Formula  Case  Functional  Remark  Mo 3d5/2 core-level binding energy relative to E$_{F}$ (calibrated against one experimental peak) [eV]  Mo 3d5/2 core-level shift with respect to the substrate line [eV]
bare Mo(110)  surface Mo atom (bonded to 10 Mo, and to Cl of the adsorbate; 0.1 Å above the adsorbate-free surface's top heavy atom; one of 3 alike) beside intact adsorbed SiHCl3, coverage 0.89 per nm²  PBEsol ΔSCF on r2SCAN+rVV10 geometries  its lab check passed, but had no case like this; at best metastable, as a reacted form is lower  227.73  -0.17